Computed values

Fd-3m Si(111) on Fddd Ag2SO4(001); r²SCAN+rVV10; d_min (film–substrate) 1.74 Å